DFT results

r2SCAN gives a (110)-oriented surface of MoTa in No. 139 (film 8.0 angstroms in thickness) a vacuum work function of 3.96 eV. r2SCAN+SOC predicts that the (101) surface of TaSn2 in I4/mcm (10.8 Å film) has a vacuum work function of 4.36 eV.